Computed values

Within DFT-PBE, CoNiGeSi (Pm) (biaxial ε∥ = +1%, (001) plane) is found to have a density of states within about 0.4 eV of the Fermi level of 0.447 states/eV per atom, an energy relative to the unstrained cell of 2.331 meV/atom and a mean in-plane stress, positive in tension of 2.679 GPa.
CoNi4Si10 (I4/m) (biaxial ε∥ = +1%, (001) plane) was studied in DFT (r2SCAN), where its density of states within about 0.4 eV of the Fermi level equals 0.199 states/eV per atom and its mean in-plane stress, positive in tension equals 2.224 GPa.
InB2As3 (P-6m2) was studied in PBEsol+D3, where its density of states within about 0.4 eV of the Fermi level equals 0.298 states/eV per atom.
Within DFT-PBE, Nb3WCo12 (P4/mmm) is found to have a density of states within about 0.4 eV of the Fermi level of 1.008 states/eV per atom.
Within WC, MoFeCo2P2 (P-62m) is found to have a density of states within about 0.4 eV of the Fermi level of 0.783 states/eV per atom, a spin polarisation near the Fermi level of -19.31 % and a largest spin moment on one atom of 1.808 μB.
Within DFT-PBEsol, CoZnO2 (P3m1) (biaxial ε∥ = +1.2%, (0001) plane) (remark: doubtful) is found to have a density of states within about 0.4 eV of the Fermi level of 0.531 states/eV per atom and a spin polarisation near the Fermi level of -80.34 %.
Cr2CN (R-3m) (ferromagnetic) was studied in DFT-PBEsol, where its density of states within about 0.4 eV of the Fermi level equals 0.844 states/eV per atom, its spin polarisation near the Fermi level equals 41.22 % and its largest spin moment on one atom equals 1.444 μB.
Within DFT (r2SCAN), WMo3Si8 (C2/m) (+1.6% biaxial strain in the (001) plane) is found to have a density of states within about 0.4 eV of the Fermi level of 0.106 states/eV per atom, an energy relative to the unstrained cell of 10.91 meV/atom and a mean in-plane stress, positive in tension of 8.034 GPa.
Within DFT-PBEsol, Cu7AuIn4 (P2/m) is found to have a density of states within about 0.4 eV of the Fermi level of 0.233 states/eV per atom.
Hf3V3Al6C10 (P-3m1) was studied in DFT (r2SCAN), where its density of states within about 0.4 eV of the Fermi level equals 0.205 states/eV per atom.
Within DFT-PBE, AlB2As2P (P3m1) is found to have a density of states within about 0.4 eV of the Fermi level of 0.116 states/eV per atom.
Within DFT-PBE, Pt2Ge (Pnma) is found to have a density of states within about 0.4 eV of the Fermi level of 0.240 states/eV per atom.
Pt2SSe3 (Pm) was studied in DFT-PBE (remark: doubtful), where its density of states within about 0.4 eV of the Fermi level equals 0.225 states/eV per atom.
HfCo6Ge6 (P6/mmm) (uniaxial strain ∥ [1-100]: -1.6%) was studied in DFT-PBEsol, where its density of states within about 0.4 eV of the Fermi level equals 0.745 states/eV per atom.
Within DFT-PBE, ZrTi2NbO8 (P-1) (remark: doubtful) is found to have a density of states within about 0.4 eV of the Fermi level of 0.342 states/eV per atom and a spin polarisation near the Fermi level of 38.32 %.
CoAuSe4 (P21/c) (+1% biaxial strain in the (001) plane) was studied in DFT-PBE, where its density of states within about 0.4 eV of the Fermi level equals 0.539 states/eV per atom, its energy relative to the unstrained cell equals 1.473 meV/atom and its mean in-plane stress, positive in tension equals 1.226 GPa.